Simulation summary

With transition-state theory on RPBE//r2SCAN+rVV10, we obtain for the reaction O-AlH2(NEtMe2)* + H2O → O-AlH(OH)(NEtMe2)* + H2 (co-reactant's ligand exchange; following O-H* + AlH3(NEtMe2) → O-AlH2(NEtMe2)* + H2; the grafted Al is bonded to one O of the surface) on α-cristobalite SiO2(101) surface with 4.9 single silanol groups/nm² (1.63 nm² cell) (remark: r2SCAN+rVV10 missed its lab check on barriers) a decadic logarithm of the unimolecular rate constant (s⁻¹) for reaction of the adsorbed complex at 300 °C of 5.6 and a decadic logarithm of the unimolecular rate constant (s⁻¹) for reaction of the adsorbed complex at 400 °C of 6.5.